Calculated properties

| formula | symmetry | case | theory | result |
|---|---|---|---|---|
| double perovskite strontium zinc tungstate | P2₁/c, monoclinic | uniaxial [010] strain of -1.5% | DFT-PBEsol | distance from tungsten to the furthest atom in its first coordination sphere 1.927 Å; average lateral strain 0.461 % |
| orthorhombic ordered W₀.₆Mo₀.₄ | Fmmm, orthorhombic | - | DFT-PBEsol | distance from tungsten to the furthest atom in its first coordination sphere 2.736 Å |